non-crystalline HfO2 with 6.7 surface OH groups per square nanometer, reaction HfCl4 → HfCl3* + Cl* at a full inhibitor layer of 1,2,4-triazole (bound by triazole + OH* → C2H2N3* + H2O; 4.2 per nm²), 1.19 nm² cell, gas at 10 Pa by transition-state theory on ωB97M-V//r²SCAN+rVV10 (remark: not checked against measurements; one patch of a glass that a learned potential made; the product can fall back, so it assumes a further step that takes 1 s; with estimated vibrations) -> log10 of the site-normalized net reaction rate in s⁻¹ at 150 °C, with competing channels neglected -12.2, log10 of the site-normalized net reaction rate in s⁻¹ at 250 °C, with competing channels neglected -8.8, log10 of the site-normalized net reaction rate in s⁻¹ at 350 °C, with competing channels neglected -9.1
bare W(110), reaction Si(OH)(OtBu)3 → Si(OH)(OtBu)2* + OtBu* (Si(OH)(OtBu)3 = tris(tert-butoxy)(hydroxy)silane) at a full inhibitor layer of butanethiol (bound by BuSH → C4H9S* + ½ H2; 6.1 per nm²), 1.48 nm² cell, gas at 10 Pa by transition-state theory on optB88-vdW//r²SCAN+rVV10 (remark: not checked against measurements; a surface atom is drawn up, over an unknown barrier; from a constrained structure, not a true saddle; with estimated vibrations) -> base-10 logarithm of the unimolecular rate constant from the adsorbed state in s⁻¹ at 250 °C -112.7
H-terminated Si0.5Ge0.5(100)-(2×1) (one H per dimer atom), reaction Ge-H* + Si3H8 → Ge-SiH(SiH3)2* + H2, 1.22 nm² cell by r²SCAN+rVV10 (remark: one random arrangement of the alloy) -> H-H separation at the saddle point (bond formed in the reaction) 0.80 Å, d_TS(Si–Ge) of the bond formed in the reaction 3.76 Å, d_TS(Ge–H) of the bond cleaved in the reaction 2.35 Å, d_TS(Si–H) of the bond cleaved in the reaction 2.09 Å, lower limit of the transition-state imaginary frequency 274 cm-1, ΔE_ZPE of the transition state with respect to the isolated reactants 0.00 eV
methylated amorphous SiO2 (a model of SiOCH), with 2.8 Si-CH3 and 1.4 OH per nm², carrying the product of O-H* + CoCp2 → O-Co(C5H5)* + CpH, reaction Co(C5H5)* + H2 → CoH(C5H5)* + H* (with that H on an atom that held the fragment), 1.45 nm² cell by optB88-vdW//r²SCAN+rVV10 (remark: not checked against measurements; one patch of a glass that a learned potential made; the precursor's own reaction is doubtful; the slab may have a lower form) -> reaction energy from the separated reactants to the adsorbed products, with the surface annealed -0.03 eV